DFT results

formula & functional & remark & result \\
\hline
amorphous Se0.81As0.1Ge0.09 & r2SCAN with HSE06's shift & a learned potential made the glass; this method failed a lab check: Tauc gap, between like materials & calculated band gap energy by the Tauc method 1.55 eV \\
amorphous Al50Mg25Zr16Si9 oxynitride with 15% N & r2SCAN with HSE06's shift & a learned potential made the glass & calculated band gap energy by the Tauc method 4.33 eV; refractive index at a wavelength of 633 nm 1.842 \\
amorphous Fe0.73B0.27 & DFT-r2SCAN & a learned potential made the glass & mass density (ρ) 7.219 g cm⁻³; mean coordination number (MCN) 12.0; average distance between bonded atoms 2.426 Å; formation energy per atom -0.0131 eV per atom \\
amorphous Ge0.39S0.316Se0.194Si0.1 & r2SCAN+D3 & a learned potential made the glass & formation energy per atom -0.236 eV per atom \\
amorphous Ti50Nb40Ta10 oxide & r2SCAN with HSE06's shift & a learned potential made the glass & calculated band gap energy by the Tauc method 4.04 eV; refractive index at a wavelength of 633 nm 2.313 \\
amorphous Ge0.44Se0.31Te0.17As0.08 & r2SCAN with HSE06's shift & a learned potential made the glass & refractive index at a wavelength of 1550 nm 3.894 \\
amorphous Zn0.59Al0.23Zr0.18O1.29 & DFT-r2SCAN & a learned potential made the glass & dielectric constant κ (static) 15.2 \\
amorphous Hf91La9 oxynitride with 23% N & r2SCAN+rVV10 & a learned potential made the glass & mass density (ρ) 9.502 g cm⁻³; Young's modulus of elasticity 142 GPa; mean cation coordination number 6.28; average distance between bonded atoms 2.171 Å; formation energy per atom -3.25 eV per atom \\
amorphous Se0.49As0.29Ge0.22 & DFT-r2SCAN & a learned potential made the glass & dielectric constant κ (static) 11.2 \\
amorphous hafnium zirconium oxynitride (Hf0.8Zr0.2O0.8N0.8) & r2SCAN+rVV10 & a learned potential made the glass & mass density (ρ) 9.244 g cm⁻³; Young's modulus of elasticity 158 GPa; mean cation coordination number 5.95; average distance between bonded atoms 2.144 Å; formation energy per atom -2.67 eV per atom \\
amorphous Zr63Sr37 oxide & r2SCAN+rVV10 & a learned potential made the glass & mass density (ρ) 4.978 g cm⁻³; Young's modulus of elasticity 91.7 GPa; mean cation coordination number 6.29; average distance between bonded atoms 2.296 Å; formation energy per atom -3.53 eV per atom \\
amorphous In0.64Zn0.28Hf0.08O1.4 & DFT-r2SCAN & a learned potential made the glass & dielectric constant κ (static) 15.1 \\
amorphous Si56Zr24Al20 oxynitride with 10% N & r2SCAN+rVV10 & a learned potential made the glass & mass density (ρ) 3.216 g cm⁻³; Young's modulus of elasticity 98.7 GPa; mean cation coordination number 4.54; average distance between bonded atoms 1.826 Å; formation energy per atom -2.93 eV per atom \\
amorphous Se0.6Sb0.34Ge0.06 & r2SCAN+rVV10 & a learned potential made the glass & mass density (ρ) 4.990 g cm⁻³; Young's modulus of elasticity 19.3 GPa; mean coordination number (MCN) 2.54; average distance between bonded atoms 2.595 Å; formation energy per atom -0.193 eV per atom \\
amorphous Se-Ge-Sb (25 at.% Ge and 25 at.% Sb, balance Se) & r2SCAN with HSE06's shift & a learned potential made the glass & refractive index at a wavelength of 1550 nm 3.543 \\
amorphous Al65Ti19Sr16 oxide & r2SCAN with HSE06's shift & a learned potential made the glass & calculated band gap energy by the Tauc method 4.71 eV; refractive index at a wavelength of 633 nm 1.795 \\